First-principles data

[GGA-PBEsol] Zr-Zn-Ga compound ZrZn2Ga (P4/mmm, No. 123): DOS near EF (about ±0.4 eV) = 0.327 states/eV per atom
[GGA-PBEsol] ordered Sb2Se1.5Te1.5 (C2/m, No. 12): softest optical mode frequency at q = 0 (negative if unstable) = 34.89 cm^-1
[GGA-PBE] SnSi3CGe3 (R3m, No. 160), neutral silicon antisite on the carbon site (Si_C), supercell of 32 atoms: maximum atomic displacement in the host lattice = 0.358 Å
[PBE+D3(BJ)] indium vanadium selenide InVSe4 (P2/m, No. 10): average layer-to-layer distance = 5.611 Å
[GGA-PBE] RhCoAl2 (P4/mmm), (110) surface, 8.3 Å film: DOS near EF (about ±0.2 eV) = 0.503 states/eV per atom, DOS spin polarization near EF = -19.27 %, largest local spin magnetic moment μ_spin = 0.473 Bohr magnetons
[MACE-MPA-0+D3(BJ) (machine-learned potential)] ordered Hf0.25Zr0.75O2 (P1, No. 1): polycrystalline transverse sound velocity = 3.769 km/s, ΘD (elastic) = 555.2 K
[GGA-PBEsol] MgSiO3 (C2/m, No. 12): average distance d_avg from Si to the 4 nearest atoms = 1.662 Å
[PBE0@PBE] SiGe (Cm), (010) surface, 7.9 Å film, hydrogen-capped: calculated minimum direct band gap = 2.490 eV